Formula, Symmetry, System, Theory, Remark, Result
SrPbTi2S6, No. 123, -, PBEsol, -, density of electronic states g(E) within roughly 0.2 eV on either side of the Fermi level 0.289 states/eV per atom
CaMg4Mn, No. 187, -, PBE, -, density 2.166 g cm⁻³; lattice parameter a 5.890 Å; length of lattice vector c 9.809 Å; ⟨d⟩ from the Mn site to its 16 NNs 3.496 Å
ordered GaP0.4As0.4Sb0.2, No. 160, -, PET-OMAD-S (machine-learned potential), -, cell volume per atom 22.7 Å^3/atom
CrTiHfN3, P3m1, -, PBE, -, density 8.828 g cm⁻³; ⟨d_NN⟩ 2.135 Å; lattice parameter a 3.093 Å; length of lattice vector c 7.274 Å; ⟨d⟩ from the Hf site to its 6 NNs 2.212 Å
L10 VIr, -, "+1.5% biaxial strain in the (001) plane, other dimensions held", PBEsol, without LO-TO splitting, highest-frequency Γ mode without LO–TO splitting 228 cm-1
Fe3Co3Pb2C2, No. 115, -, PBEsol, -, density 11.51 g cm⁻³; ⟨d_NN⟩ 2.076 Å; lattice parameter a 3.832 Å; length of lattice vector c 7.688 Å
LiFeC2O6, No. 155, -, PBE, -, cell volume per atom 10.1 Å^3/atom
TaW4CN4, No. 187, -, PBEsol, -, density of electronic states g(E) within roughly 0.2 eV on either side of the Fermi level 0.376 states/eV per atom